DFT results

| compound | symmetry | case | theory | remark | calculated direct band gap [eV] | expt. |
|---|---|---|---|---|---|---|
| rock-salt lithium bromide | - | [001], [110] shear strain component = +5.4% | HSE06@PBE | - | 5.832 | unstrained LiBr (NaCl structure, Fm-3m): band gap = 7.6 eV |
| InAlS3 | Cm | uniaxial strain ∥ [010]: -3% | GW (G0W0 from PBE) | - | 2.643 | - |
| TaSbO5 | Cmmm | under 20 GPa | HSE06@PBE | - | 2.798 | - |
| Sc2GaN3 | P-3m1 | in the Sc2InN3 lattice | AM05 | - | 1.938 | - |
| CdZnSeTe | Pmm2 | -2% biaxial strain in the (001) plane | HSE06@PBE | - | 1.466 | - |
| Na2ZnBr4 | Pnma | - | GGA-PBEsol | - | 3.750 | - |
| GeSi5 | C2/m | uniaxial strain ∥ [010]: -2% | revPBE | - | 0.672 | - |
| NaSrHfBiO6 | F-43m | - | r²SCAN | - | 2.301 | - |
| ordered Sn0.5Si0.5O2 | P63mc | - | HSE06@PBE | - | 4.920 | - |
| BiSbSe3 | - | two-dimensional structure | GLLB-SC | - | 1.490 | - |
| Ba2TiSnO6 | P4/mmm | +0.5% equibiaxial strain in (001) | GGA-PBEsol | - | 2.049 | - |
| AlBN2 | Pm | - | GW (G0W0 from PBE) | - | 4.407 | - |
| aluminum arsenide | - | +1% equibiaxial strain in (001) | GW (G0W0 from PBE) | - | 2.318 | unstrained AlAs (zincblende, F-43m): smallest direct gap = 2.95 eV (300 K) |
| magnesium metatitanate | P4mm | - | r²SCANh | - | 4.614 | MgTiO3 (geikielite, R-3): band gap = 3.7 eV |
| LiBGeO4 | I-4 | +1.5% shear strain between [110] and [001] | HSE06@PBE | - | 6.705 | - |
| ordered HfSn0.5Ge0.5O4 | Cmmm | +0.75% equibiaxial strain in (010) | PBE0@PBE | - | 4.422 | - |
| ordered W0.5Mo0.5Se0.5TeS0.5 | P3m1 | +1% equibiaxial strain in (0001) | rev-vdW-DF2 | - | 0.753 | - |
| β-cuprous chloride | - | uniaxial strain ∥ [11-20]: -1% | GGA-PBE | - | 0.566 | unstrained CuCl (F-43m): band gap = 3.4 eV (direct) |
| cubic BaZrO3 | Pm-3m | -2.4% uniaxial strain along [110], other dimensions held | HSE06@PBE | - | 5.151 | unstrained BaZrO3 (cubic perovskite, Pm-3m): smallest direct gap = 5.3 eV (Gamma-Gamma) |
| wurtzite GaN | P63mc | +1.5% biaxial strain in the (11-20) plane | GW (G0W0 from PBE) | - | 2.426 | unstrained GaN (P63mc): band gap = 3.5 eV (bulk) |
| ordered MgSn0.5Si0.5As2 | I-4 | - | PBE0 | - | 2.508 | - |
| Cs2Cd3N2S | P6/mmm | - | revPBE | doubtful: the gap is so narrow that the bands may be crossed or inverted | 0.059 | - |
| Pb3Ti2SnO9 | P4mm | -0.8% equibiaxial strain in (001) | LDA | - | 2.263 | - |
| ordered Sn0.5Ge0.5O2 | Pnc2 | -1.5% equibiaxial strain in (001) | revTPSS | - | 1.849 | - |